First-principles data

cubic MnMo in Pm-3m; PBEsol; formation energy per atom: 0.1 eV atom⁻¹
trigonal Re2W2S5Se3 in P3m1; vdW-DF-cx (remark: doubtful: it includes the strain energy of another functional's geometry); formation energy per atom: -0.5 eV atom⁻¹